Q: What does r2SCAN with spin–orbit coupling give for BaGa$_2$SiSe$_6$ (P1, no. 1)?
A: The spin-splitting energy ΔE (VB) is 4 meV, the k-linear spin-splitting coefficient of the valence band is 0.11 eV Å, the CB spin splitting is 0.00 meV and the spin-splitting coefficient α for conduction electrons is 0.10 eV Å.

Task: estimate the r2SCAN with spin–orbit coupling result for C7H10N2O2 (P-1).
Answer: spin-splitting energy ΔE (VB) 0.00 meV, k-linear spin-splitting coefficient of the valence band 0.00 eV Å, CB spin splitting 0.00 meV and spin-splitting coefficient α for conduction electrons 0.00 eV Å

Q: What does r2SCAN with spin–orbit coupling give for KLaP$_2$S$_6$ (P2$_1$/c, no. 14)?
A: The spin-splitting energy ΔE (VB) is 0.00 meV, the k-linear spin-splitting coefficient of the valence band is 0.00 eV Å, the CB spin splitting is 0.00 meV and the spin-splitting coefficient α for conduction electrons is 0.00 eV Å.

Q: What does r2SCAN with spin–orbit coupling give for K₂AsBr₅ (I4mm, no. 107)?
A: The spin-splitting energy ΔE (VB) is 56 meV, the k-linear spin-splitting coefficient of the valence band is 0.35 eV Å, the CB spin splitting is 0.00 meV and the spin-splitting coefficient α for conduction electrons is 0.10 eV Å.

Task: estimate the r2SCAN with spin–orbit coupling result for Fr$_2$CaI$_2$Cl$_2$ (I4/mmm, no. 139).
Answer: spin-splitting energy ΔE (VB) 0.00 meV, k-linear spin-splitting coefficient of the valence band 0.00 eV Å, CB spin splitting 0.00 meV and spin-splitting coefficient α for conduction electrons 0.00 eV Å

Q: What does r2SCAN with spin–orbit coupling give for Ca$_3$(SO$_4$)$_3$·2H$_2$O (C2, no. 5)?
A: The spin-splitting energy ΔE (VB) is 0.00 meV and the CB spin splitting is 0.00 meV.

Q: What does r2SCAN with spin–orbit coupling give for CsNbWO$_6$ (Imma, no. 74)?
A: The spin-splitting energy ΔE (VB) is 0.00 meV, the k-linear spin-splitting coefficient of the valence band is 0.00 eV Å, the CB spin splitting is 0.00 meV and the spin-splitting coefficient α for conduction electrons is 0.00 eV Å.

Task: estimate the r2SCAN with spin–orbit coupling result for Ca$_3$In$_2$(SeO$_3$)$_6$ (R$\bar{3}$c, no. 167).
Answer: spin-splitting energy ΔE (VB) 0.00 meV, k-linear spin-splitting coefficient of the valence band 0.00 eV Å, CB spin splitting 0.00 meV and spin-splitting coefficient α for conduction electrons 0.00 eV Å

Q: What does r2SCAN with spin–orbit coupling give for ZnV$_2$Te$_2$O$_{10}$ (P$\bar{1}$, no. 2)?
A: The spin-splitting energy ΔE (VB) is 0.00 meV, the k-linear spin-splitting coefficient of the valence band is 0.00 eV Å, the CB spin splitting is 0.00 meV and the spin-splitting coefficient α for conduction electrons is 0.00 eV Å.

Task: estimate the r2SCAN with spin–orbit coupling result for NaTlPtO$_4$ (Imma, no. 74).
Answer: spin-splitting energy ΔE (VB) 0.00 meV, k-linear spin-splitting coefficient of the valence band 0.00 eV Å, CB spin splitting 0.00 meV and spin-splitting coefficient α for conduction electrons 0.00 eV Å

Q: What does r2SCAN with spin–orbit coupling give for CaBiGaO$_4$ (Cmcm, no. 63)?
A: The spin-splitting energy ΔE (VB) is 0.00 meV, the k-linear spin-splitting coefficient of the valence band is 0.00 eV Å, the CB spin splitting is 0.00 meV and the spin-splitting coefficient α for conduction electrons is 0.00 eV Å.

Q: What does r2SCAN with spin–orbit coupling give for Ba$_8$P$_5$I (I$\bar{4}$, no. 82)?
A: The spin-splitting energy ΔE (VB) is 0.00 meV, the k-linear spin-splitting coefficient of the valence band is 0.08 eV Å and the CB spin splitting is 0.00 meV.